DFT results

compound  space group  system  method  electronic density of states near the Fermi level (within about 0.2 eV) [states/eV per atom]  strain energy per atom [meV/atom]  average of the two in-plane principal stresses (tension taken as positive) [GPa]
orthorhombic NbW₅Mo intermetallic  Fmm2, orthorhombic  +0.75% biaxial strain in the (001) plane  r2SCAN  0.393  2.736  3.604